Calculated properties

## Ca2W2N5 (calcium tungsten nitride) (space group C2/m), +4.5% shear deformation between [010] and [001]
GGA-PBEsol results
electronic density of states near the Fermi level (within about 0.2 eV): 0.196 states/eV per atom
elastic strain energy: 5.136 meV atom⁻¹
shear component of the stress tensor: 2.503 GPa

## Fe6Al2O (iron aluminum oxide) (space group Fm-3m), parallel (FM) spin order
PBEsol+SOC results
electronic density of states near the Fermi level (within about 0.2 eV): 1.202 states/eV per atom
largest local magnetic moment (spin contribution): 1.335 Bohr magnetons
maximum absolute site-resolved orbital moment m_orb: 0.064 Bohr magnetons

## Pt2Zn4InSi (space group P-6m2)
GGA-PBEsol results
electronic density of states near the Fermi level (within about 0.2 eV): 0.193 states/eV per atom

## Ta-Mn-Ni compound Ta5Mn4Ni (space group P4/mmm)
HSE results
electronic density of states near the Fermi level (within about 0.2 eV): 0.367 states/eV per atom

## Cu3O2 (copper oxide) (space group R-3m)
HSE results
electronic density of states near the Fermi level (within about 0.2 eV): 0.055 states/eV per atom
degree of spin polarisation around EF: -100 %
largest local magnetic moment (spin contribution): 0.296 Bohr magnetons

## Ni-Ag-Al compound NiAg4Al5 (space group P3m1), biaxially strained by -3% in the (0001) plane
GGA-PBEsol results
electronic density of states near the Fermi level (within about 0.2 eV): 0.357 states/eV per atom
elastic strain energy: 15.35 meV atom⁻¹
average in-plane normal stress (+ tensile, − compressive): -5.865 GPa

## ThCr2Si2-type BaPd2As2 (space group I4/mmm), at a pressure of 3 GPa
HSEsol results
electronic density of states near the Fermi level (within about 0.2 eV): 0.348 states/eV per atom

## Ca-Ir-Sn compound CaIrSn2 (space group Cmcm), +3% shear deformation between [010] and [001]
GGA-PBEsol results
electronic density of states near the Fermi level (within about 0.2 eV): 0.371 states/eV per atom
elastic strain energy: 2.742 meV atom⁻¹
shear component of the stress tensor: 1.336 GPa